Q: What does transition-state theory on rev-vdW-DF2//r2SCAN+rVV10 give for the reaction [C4H10O3P]* + MoCl5 → Cl* + [C4H10O3P]MoCl4* at a full inhibitor layer of butylphosphonic acid (bound by BuPO3H2 → PC4H10O3* + ½ H2; 5.7 per nm²), less one molecule per cell, on clean Ru(0001) surface (in-plane cell area 1.57 nm², pressure of the gas 10 Pa) (remark: not checked against measurements; each molecule is taken to wait as the bound ion; from a constrained structure, not a true saddle; includes a rearrangement of the surface; other bonds change too; the reference layer relaxed to a lower form; the top may be a constrained point on the way into the layer; with estimated vibrations)?
A: The log10 of the reverse rate constant in s⁻¹ (400 °C) is -5.0.